Calculated properties

* Zr2Co12AlSn11 (P-6m2): PBE lattice constant a 5.306 Å, lattice constant c 17.03 Å
* trigonal TaNBr (P-3m1), +4.5% (0001) biaxial strain: PBE+D3(BJ) lattice constant a 3.352 Å, lattice constant c 22.62 Å, density 8.295 g/cm³, mean distance to the nearest neighbour 2.361 Å, shortest distance from Br to its first shell of neighbours 2.685 Å, longest distance from Br to its first shell of neighbours 3.352 Å
* trigonal BaSr2S3 (P-3m1): PBEsol lattice constant a 4.304 Å, lattice constant c 10.57 Å, density 4.002 g/cm³, mean distance to the nearest neighbour 3.027 Å
* 2H-CuInO2 (P63/mmc), +0.8% biaxial strain in the (11-20) plane: PBEsol lattice constant a 3.323 Å, lattice constant c 11.63 Å, density 6.332 g/cm³, mean distance to the nearest neighbour 1.923 Å, shortest distance from In to its first shell of neighbours 2.187 Å, longest distance from In to its first shell of neighbours 2.201 Å